Within the study of a defect in DD-RSH-CAM (with r2SCAN+rVV10's lattice and size correction), interstitial Pd in BiIn2GaS6 (space group P21/m) is found to have an E$_{C}$ − E$_{D}$ (DD-RSH-CAM) of 1.74 eV and a min(E$_{T}$ − E$_{V}$, E$_{C}$ − E$_{T}$) for the deepest defect level in DD-RSH-CAM of 1.28 eV.